First-principles data

At the PW91 level, the (010) surface plane of orthorhombic silver indium disulfide (film thickness 8.2 Å) shows a CBM depth below vacuum of 4.6 eV. At the mBJ level, Ti substituting for Y in YScF6 (Fm-3m) (1 in 4) shows a net magnetic moment of the simulation cell (spin only) of 1 Bohr magnetons and a largest local spin magnetic moment μ_spin of 0.919 Bohr magnetons.